Computed values

GGA-PBEsol gives the intermetallic CuAl4 (10-11) surface (No. 166) (12.1 Å film) a surface energy of 1.10 J/m2.

GGA-PBEsol predicts that a neutral Cs vacancy (11-fold site) in Cs3MnI5 (I4/mcm) (36-atom cell) has a net spin moment of the cell of 19 μB and a largest spin moment on one atom of 4.217 μB.